Calculated properties

r2SCAN meta-GGA run on TaK₂F₇ (Pnma, orthorhombic) finished: NN Ta–F separation = 1.95 angstrom, NN K–F separation = 2.69 angstrom
r2SCAN meta-GGA run on Co₂GeP (P2₁/c, monoclinic) finished: NN Co–P separation = 2.17 angstrom, NN Co–Ge separation = 2.31 angstrom
r²SCAN+rVV10 run on InCe₃Tl₃S₈ (R3̄m, rhombohedral) finished: NN In–S separation = 2.69 angstrom, NN Ce–S separation = 2.80 angstrom, NN Tl–S separation = 3.21 angstrom
r²SCAN+rVV10 run on LaLiNa₂I₆ (R3, rhombohedral) finished: NN Li–I separation = 2.97 angstrom, NN Na–I separation = 3.11 angstrom, NN La–I separation = 3.15 angstrom
r²SCAN+rVV10 run on Cs3Pd2Br7 (I4/mmm) finished: NN Pd–Br separation = 2.62 angstrom, NN Cs–Br separation = 3.60 angstrom
r²SCAN+rVV10 run on Rb₅Sb₂Br₂ (Cmce, orthorhombic) finished: first-neighbor distance r(Sb–Sb) = 2.79 angstrom, NN Rb–Br separation = 3.49 angstrom
r2SCAN meta-GGA run on ScCuTlF₆ (C2, monoclinic) finished: NN Cu–F separation = 1.92 angstrom, NN Sc–F separation = 1.96 angstrom, NN Tl–F separation = 2.72 angstrom
r²SCAN+rVV10 run on MgN₂H₆I₂ (C2/m, monoclinic) finished: NN N–H separation = 1.02 angstrom, NN Mg–N separation = 2.13 angstrom, NN H–I separation = 2.90 angstrom
r2SCAN meta-GGA run on ordered Sr₀.₅Ca₀.₅RhN (P4̄m2, tetragonal) finished: NN Rh–N separation = 1.87 angstrom, NN Ca–N separation = 2.54 angstrom, NN Sr–N separation = 2.72 angstrom
r²SCAN+rVV10 run on C5H8N10 (P21) finished: NN H–N separation = 1.01 angstrom, NN C–N separation = 1.16 angstrom, first-neighbor distance r(N–N) = 1.32 angstrom
r²SCAN+U run on CuKAsO₄ (I4̄, tetragonal) finished: NN As–O separation = 1.69 angstrom, NN Cu–O separation = 1.94 angstrom, NN K–O separation = 2.65 angstrom
r2SCAN meta-GGA run on InZnPtLa₂ (P2₁/m, monoclinic) finished: NN Pt–Zn separation = 2.60 angstrom, NN Zn–In separation = 2.79 angstrom, NN La–Pt separation = 3.00 angstrom
r2SCAN meta-GGA run on PbTh₃C₂ (P6₃/mmc, hexagonal) finished: NN Th–C separation = 2.54 angstrom, NN Th–Pb separation = 3.52 angstrom
r²SCAN+rVV10 run on Sn₂InCaTe₄ (P2/m, monoclinic) finished: NN In–Te separation = 3.14 angstrom, NN Ca–Te separation = 3.15 angstrom, NN Sn–Te separation = 3.16 angstrom
r2SCAN meta-GGA run on CuY₂Ge₄ (Amm2, orthorhombic) finished: NN Cu–Ge separation = 2.33 angstrom, first-neighbor distance r(Ge–Ge) = 2.50 angstrom, NN Y–Ge separation = 3.00 angstrom
r2SCAN meta-GGA run on Cu₂Zr₄S (C2/m, monoclinic) finished: first-neighbor distance r(Cu–Cu) = 2.45 angstrom, NN Zr–S separation = 2.49 angstrom
r²SCAN+rVV10 run on Sc(NO₃)₃·5H₂O (P1̄, triclinic) finished: NN H–O separation = 0.98 angstrom, NN N–O separation = 1.21 angstrom, NN Sc–O separation = 2.12 angstrom
r2SCAN meta-GGA run on Ga₅Ag₂Ca (Immm, orthorhombic) finished: NN Ag–Ga separation = 2.57 angstrom, NN Ca–Ag separation = 3.25 angstrom
r²SCAN+U+rVV10 run on V₃SnBr₈ (R3̄m, rhombohedral) finished: NN V–Br separation = 2.67 angstrom, NN Sn–Br separation = 2.91 angstrom
r2SCAN meta-GGA run on Zn₂AgNaF₆ (C2/c, monoclinic) finished: NN Zn–F separation = 1.90 angstrom, NN Na–F separation = 2.21 angstrom, NN Ag–F separation = 2.48 angstrom
r2SCAN meta-GGA run on AgAu5Ga (P4/mmm) finished: NN Au–Ga separation = 2.61 angstrom, NN Ag–Au separation = 2.92 angstrom, first-neighbor distance r(Au–Au) = 2.92 angstrom
r²SCAN+rVV10 run on CaBrCl (P21/m) finished: NN Ca–Cl separation = 2.74 angstrom, NN Ca–Br separation = 2.89 angstrom
r2SCAN meta-GGA run on PbAgLu (P6̄2m, hexagonal) finished: NN Ag–Pb separation = 2.84 angstrom, NN Lu–Pb separation = 3.14 angstrom
r2SCAN meta-GGA run on Pd₃NiZr₃As₄ (Pm, monoclinic) finished: NN Ni–As separation = 2.37 angstrom, NN Pd–As separation = 2.48 angstrom, NN Zr–As separation = 2.68 angstrom